First-principles data

At the DFT-PBEsol level, monoclinic W$_2$TeO$_9$ [Cm] (remark: doubtful: it includes the strain energy of another functional's geometry) shows an energy relative to the Cmmm order of -9.365 meV/atom.

According to EAM (force field), TaMo [R-3m] has an energy relative to the Cmmm order of 5.615 meV/atom.

At the DFT-PBE level, orthorhombic ordered Sn$_{0.25}$Ge$_{0.5}$Si$_{0.25}$O$_2$ [Cmm2] (remark: doubtful: it includes the strain energy of another functional's geometry) shows an energy relative to the Cmmm order of 8.391 meV/atom.

According to DFT-PBEsol, cubic LaSc$_3$N$_4$ [Pm-3m] (Imma ordering, 50% unlike pairs) (remark: doubtful: it includes the strain energy of another functional's geometry) has an energy relative to the Cmmm order of 110.1 meV/atom.

At the SevenNet-l3i5 (machine-learned potential) level, tetragonal ordered Mg$_{0.5}$Zn$_{0.5}$O [I-42d] shows an energy relative to the Cmmm order of -2.440 meV/atom.

According to DFT (LDA), B2 TaW (remark: doubtful: it includes the strain energy of another functional's geometry) has an energy relative to the Cmmm order of -34.68 meV/atom.

At the SevenNet-0 (machine-learned potential) level, orthorhombic ordered Sn$_{0.25}$Si$_{0.75}$O$_2$ [Cmmm] (Cmm2 ordering) shows an energy relative to the Cmmm order of -0.001 meV/atom.

According to rev-vdW-DF2, cubic NbMo [Pm-3m] (remark: doubtful: it includes the strain energy of another functional's geometry) has an energy relative to the Cmmm order of -39.88 meV/atom.

At the WC level, tetragonal ordered W$_{0.5}$Mo$_{0.5}$ [I4$_1$/amd] (remark: doubtful: it includes the strain energy of another functional's geometry) shows an energy relative to the Cmmm order of -0.029 meV/atom.

According to DFT-PBE, Ge3SiO8 [Imm2] has an energy relative to the Cmmm order of 2.754 meV/atom.

At the DFT-PBEsol level, rhombohedral NbW [R-3m] (remark: doubtful: it includes the strain energy of another functional's geometry) shows an energy relative to the Cmmm order of 1.800 meV/atom.